low-density amorphous InGaZnO₄ (5.53 g/cm³), O atom (neighbours Ga at 1.83 Å (which has 4 O), Zn at 2.05 Å (4 O), In at 2.31 Å (4 O), In at 2.60 Å (6 O); 3.31 Å from the defect) at an O vacancy holding one H (charge 0; as H on metal; the missing O was bonded to 2 In and 1 Ga; nearest metals In at 1.7 Å, In at 2.1 Å, Ga at 2.9 Å, Zn at 3.0 Å and Ga at 3.1 Å) | HSE06 on r²SCAN geometries (remark: a learned potential made the glass; it may ionize in a larger cell; this form is never the stable one in HSE06) | s-orbital spin population in the atom's PAW sphere: 0.006 electrons | p-orbital spin population in the atom's PAW sphere: 0.040 electrons